Calculated properties

| Crystal | Case | Functional | Remark | ΔE_B(Al 2p3/2) relative to the substrate line [eV] |
|---|---|---|---|---|
| clean (0001) face of Al2O3 in the alpha phase | surface Al atom (bonded to H and 3 O; 0.6 Å above the adsorbate-free surface's top heavy atom) beside reacted SiH3(NEt2) (split into C4H12NSi (on Al and O) and H (on Al)), coverage 0.73 per nm² | PBEsol ΔSCF on r2SCAN+rVV10 geometries | its lab check passed, but had no case like this; other products may be lower | -0.38 |